Computed values

Task: estimate the HSE06 hybrid DFT result for tetragonal Ni₈Al₃B in P422, #89 (remark: without LO-TO splitting).
Answer: highest optical phonon frequency at Γ 576 cm-1

Q: What does r2SCAN meta-GGA give for Ag6SbAsO8 in P23?
A: The density of electronic states g(E) within roughly 0.4 eV on either side of the Fermi level is 0.321 states/eV per atom and the ω_max(Γ) of the simulation cell is 751.0 cm-1.

Task: estimate the r2SCAN meta-GGA result for orthorhombic MgZn₃Se₂Te₂ in Amm2, #38.
Answer: hole conductivity effective mass (directional harmonic mean) 0.302 mₑ

Q: What does DFT (PBEsol) give for tetragonal Zr₂Si (dizirconium silicide) in I4/mcm, #140 (-1.6% biaxial strain in the (001) plane)?
A: The density of electronic states g(E) within roughly 0.2 eV on either side of the Fermi level is 0.551 states/eV per atom, the elastic strain energy is 7.877 meV/atom and the ⟨σ∥⟩ (tension positive) is -4.056 GPa.